First-principles data

TaNaO2 (R3m, no. 160) by RPA@r²SCAN (remark: doubtful: it includes the strain energy of another functional's geometry) → formation energy -2.40 eV/atom
ZrAu2K2Te4 (C222, no. 21) by LDA (remark: doubtful: it includes the strain energy of another functional's geometry) → formation energy -0.62 eV/atom
SnCl3Br (Pmn21) by PET-MAD-S 1.6+D3(BJ) (machine-learned potential) → formation energy -1.13 eV/atom
Ga2Fe2RhIrHf2 (P-4m2, no. 115) by GGA-PBEsol → formation energy -0.61 eV/atom
Au3Co3Fe (R3m, no. 160) by GGA-PBEsol → formation energy 0.29 eV/atom
SnRh2Cr (Fm-3m, no. 225) by RPA@PBEsol (remark: doubtful: it includes the strain energy of another functional's geometry) → formation energy -0.34 eV/atom
YLu2Ag3 (P4/mmm) by r²SCAN → formation energy -0.33 eV/atom
Si5Ge4Sn (Imm2, no. 44) by GGA-PBEsol → formation energy 0.05 eV/atom
RbNaSc2S4 (P-6m2) by BLYP (remark: doubtful: it includes the strain energy of another functional's geometry) → formation energy -1.91 eV/atom
Nb2TaSiGe (Pmc2_1, no. 26) by PET-MAD-S 1.6 (machine-learned potential) → formation energy -0.58 eV/atom
Cu2LuSi (Cmcm, no. 63) by GGA-PBEsol → formation energy -0.48 eV/atom
Ge2S2TeSe (Pmc2_1, no. 26) by MACE-MPA-0 (machine-learned potential) (remark: doubtful: it includes the strain energy of another functional's geometry) → formation energy -0.12 eV/atom
HfPbLa2O6 (R3, no. 146) by r²SCAN → formation energy -3.26 eV/atom
In2Al2PSb3 (R3m) by GGA-PBEsol → formation energy -0.10 eV/atom
Sc2CoCGe (C2/m) by SevenNet-l3i5 (machine-learned potential) (remark: doubtful: it relaxed to a cell whose proportions differ from the given one's by over 8%) → formation energy -0.56 eV/atom
TaCo (Pnma) by GGA-PBEsol → formation energy -0.26 eV/atom
CoIrZr (Imma, no. 74) by PET-OMat-S (machine-learned potential) → formation energy -0.59 eV/atom
Hg2Cd3Se4Te (Imm2, no. 44) by r²SCAN+D3(BJ)-ATM+SOC → formation energy -0.50 eV/atom
MoZnN2 (P6_3mc, no. 186) by PET-OMAD-S (machine-learned potential) → formation energy -0.46 eV/atom
CoIrTi6 (I4/mmm, no. 139) by r²SCAN (remark: doubtful: it includes the strain energy of another functional's geometry) → formation energy -0.37 eV/atom
Ni3Pt4Pd2Fe3 (P2/m, no. 10) by GGA-PBEsol → formation energy -0.15 eV/atom
Ni7Ge2Si2 (P3m1) by LAK (remark: doubtful: it includes the strain energy of another functional's geometry) → formation energy -0.18 eV/atom
PdPt6Fe (I4/mmm, no. 139) by MACE-MPA-0 (machine-learned potential) → formation energy -0.12 eV/atom
half-Heusler SnPtMg by RPA@r²SCAN → formation energy -0.69 eV/atom